Calculated properties

We ran rev-vdW-DF2 on O₃ on Ru(0001) in the presence of preadsorbed acac (2.5 ligands/nm²) (1.59 nm² cell, acac: acetylacetonate) (remark: includes a transfer of charge that depends on the cell, and is probably overstated; an adsorbed state may be short-lived; only a state on top of the layer, and a chemisorbed one may have been missed; it may split as it lands) and found that its r_max(O–O), adsorbate-internal bonds is 1.35 Å.